First-principles data

Mn2 O7 P1 V1 in Cm, #8 | PBE+U | computed E_CBM − E_VBM over the mesh k-points only (may exceed the true Eg, taken as 0 if below 0.1 eV) 1.67 eV
Al4 Fe3 Ga4 Y3 in Immm, #71 | DFT-PBE | computed E_CBM − E_VBM over the mesh k-points only (may exceed the true Eg, taken as 0 if below 0.1 eV) 0.00 eV
Gd1 Mn3 O7 Sr2 in Pmmm, #47 | PBE+U | computed E_CBM − E_VBM over the mesh k-points only (may exceed the true Eg, taken as 0 if below 0.1 eV) 0.00 eV
Bi1 Na4 O6 V1 in C2/c, #15 | DFT (r2SCAN) | computed E_CBM − E_VBM over the mesh k-points only (may exceed the true Eg, taken as 0 if below 0.1 eV) 0.18 eV